Within WC, fcc Pd is found to have a density of states within about 0.2 eV of the Fermi energy of 2.111 states/eV per atom and a ⟨vF⟩ of 2.951 10⁵ m/s.
Within PBEsol, CdAl₄ [#166] is found to have a density of states within about 0.2 eV of the Fermi energy of 0.429 states/eV per atom.
The (110) surface of Heusler LiAg2Sn [Fm-3m] (6.9 Å film) was studied in PBEsol, where its density of states within about 0.2 eV of the Fermi energy equals 0.396 states/eV per atom.
S-phase MgCuAl₂(001) surface (14.2 Å thick film) was studied in PBE, where its density of states within about 0.2 eV of the Fermi energy equals 0.349 states/eV per atom.
SnSi₂CGe₂(100) surface [#44] (5.8 Å thick film) was studied in PBE, where its density of states within about 0.2 eV of the Fermi energy equals 0.306 states/eV per atom.
Within rev-vdW-DF2, Hf2CN [C2/m] is found to have a density of states within about 0.2 eV of the Fermi energy of 0.227 states/eV per atom.
Within PBEsol, the (110) surface of MnFe2Si [Fm-3m] (5.8 Å film) (remark: doubtful) is found to have a density of states within about 0.2 eV of the Fermi energy of 1.176 states/eV per atom, a spin polarization ratio near the Fermi energy of 43.00 % and a maximum atom-resolved spin moment of 2.487 Bohr magnetons.
GaAl(100) surface [#65] (10.1 Å thick film) was studied in PBEsol, where its density of states within about 0.2 eV of the Fermi energy equals 0.408 states/eV per atom.
TaNbN₂(100) surface [#44] (4.4 Å thick film) was studied in PBEsol, where its density of states within about 0.2 eV of the Fermi energy equals 0.826 states/eV per atom.
Mg [Fm-3m] was studied in WC, where its density of states within about 0.2 eV of the Fermi energy equals 0.468 states/eV per atom and its ⟨vF⟩ equals 10.94 10⁵ m/s.
Within LDA, Ag₃In(10-10) surface [#164] (10.4 Å thick film) is found to have a density of states within about 0.2 eV of the Fermi energy of 0.292 states/eV per atom.
Within LDA, TiP(11-20) surface [#194] (3.5 Å thick film) is found to have a density of states within about 0.2 eV of the Fermi energy of 0.584 states/eV per atom.
Ti₂S₂Se [#164] was studied in PBE+D3(BJ) (remark: doubtful), where its density of states within about 0.2 eV of the Fermi energy equals 0.674 states/eV per atom.
CsK [#123] was studied in WC, where its density of states within about 0.2 eV of the Fermi energy equals 0.946 states/eV per atom and its ⟨vF⟩ equals 4.910 10⁵ m/s.
Within PBE, InAlPSb [R3m] is found to have a density of states within about 0.2 eV of the Fermi energy of 0.076 states/eV per atom.
Within PBEsol, Pt₂GeSi(010) surface [#11] (5.5 Å thick film) is found to have a density of states within about 0.2 eV of the Fermi energy of 0.447 states/eV per atom.